According to DFT (PBEsol), TiO2 in the rutile structure (single-domain (001) film, +2% epitaxial strain, I-4 phase, parent rutile axes a ≤ b, T = 0 K, fixed strain) (remark: the same calculation in r2SCAN+rVV10 missed its lab check; undoped rutile TiO2 comes out much too soft) has a mean static dielectric constant ε0 of 196, an out-of-plane ε(0) of 325, an a-axis static dielectric constant of 132, a total (electronic + ionic) dielectric constant along b of 132 and a static dielectric tensor component εcc of 325.
According to rev-vdW-DF2//r²SCAN+rVV10, the reaction H(g) → H(surface) on H/Cu(111) with 9.1 H atoms nm⁻² adsorbed on the originally clean surface (cell area 0.66 nm²) (remark: r2SCAN+rVV10 missed its lab check) has a mean energy of reaction for building up this coverage from zero of -2.64 eV.